Q: What does DFT (PBEsol) give for La2C2P4ClF in #6?
A: The lowest Γ-point phonon frequency excluding acoustic modes (imaginary reported as negative) is 54.00 1/cm.

Task: estimate the rVV10 result for Zr4S2Se5Te in P3m1 (on the lattice of Sn4S2Se5Te).
Answer: lowest Γ-point phonon frequency excluding acoustic modes (imaginary reported as negative) 16.75 1/cm

Task: estimate the r2SCAN meta-GGA result for Ba2TaSnO6 in #123 (-1.5% uniaxial strain parallel to [110]).
Answer: lowest Γ-point phonon frequency excluding acoustic modes (imaginary reported as negative) 75.48 1/cm

Q: What does PET-OMat-S (machine-learned potential) give for Ca3YLu2Rh6 in #65?
A: The lowest Γ-point phonon frequency excluding acoustic modes (imaginary reported as negative) is 71.53 1/cm.

Q: What does r2SCAN meta-GGA give for ordered Mg0.2Hg0.8Se in #160 (with the lattice vectors of MgCd4Se5)?
A: The lowest Γ-point phonon frequency excluding acoustic modes (imaginary reported as negative) is 16.27 1/cm.

Task: estimate the HSE06+D3 result for AuPS2 in #8 (+2.4% uniaxial strain parallel to [001]).
Answer: lowest Γ-point phonon frequency excluding acoustic modes (imaginary reported as negative) 93.14 1/cm

Task: estimate the DFT (PBEsol) result for ZrTaIr6 in #123.
Answer: lowest Γ-point phonon frequency excluding acoustic modes (imaginary reported as negative) 126.3 1/cm, ab-plane electron-phonon resistivity at room temperature 8.980 uOhm cm, c-axis electron-phonon resistivity at room temperature 8.870 uOhm cm, electron-phonon coupling constant λ 0.251 and conduction-electron mean free path at room temperature 13.65 nm

Task: estimate the DFT (PBEsol) result for ordered Ti0.25Hf0.25Zr0.5 in #123.
Answer: lowest Γ-point phonon frequency excluding acoustic modes (imaginary reported as negative) 97.14 1/cm, ab-plane electron-phonon resistivity at room temperature 37.21 uOhm cm, c-axis electron-phonon resistivity at room temperature 38.56 uOhm cm, electron-phonon coupling constant λ 1.322 and conduction-electron mean free path at room temperature 1.743 nm

Q: What does HSE06+D3 give for Sr2SCl2 in #164 (with the lattice vectors of Ca2SCl2)?
A: The lowest Γ-point phonon frequency excluding acoustic modes (imaginary reported as negative) is 83.32 1/cm.

Task: estimate the DFT (PBEsol) result for Ca3NBi in P63/mmc.
Answer: lowest Γ-point phonon frequency excluding acoustic modes (imaginary reported as negative) 50.42 1/cm

Task: estimate the r2SCAN meta-GGA result for NiS2 in #58 (with the lattice vectors of NiSe2).
Answer: lowest Γ-point phonon frequency excluding acoustic modes (imaginary reported as negative) 53.82 1/cm

Task: estimate the SevenNet-l3i5 (machine-learned potential) result for CaRuO4F in #12.
Answer: lowest Γ-point phonon frequency excluding acoustic modes (imaginary reported as negative) -43.85 1/cm

Task: estimate the DFT (PBEsol) result for Y2PdAl6 in #164.
Answer: lowest Γ-point phonon frequency excluding acoustic modes (imaginary reported as negative) 95.46 1/cm, ab-plane electron-phonon resistivity at room temperature 29.38 uOhm cm, c-axis electron-phonon resistivity at room temperature 34.09 uOhm cm, electron-phonon coupling constant λ 0.383 and conduction-electron mean free path at room temperature 6.300 nm

Q: What does PET-OMAD-S (machine-learned potential) give for HfSi3C4 in #160?
A: The lowest Γ-point phonon frequency excluding acoustic modes (imaginary reported as negative) is 65.86 1/cm.

Task: estimate the HSE06 hybrid DFT result for MgAg2GeSe4 in #82.
Answer: lowest Γ-point phonon frequency excluding acoustic modes (imaginary reported as negative) 27.28 1/cm

Task: estimate the DFT (PBEsol) result for Ge2SiC in #156.
Answer: lowest Γ-point phonon frequency excluding acoustic modes (imaginary reported as negative) 47.87 1/cm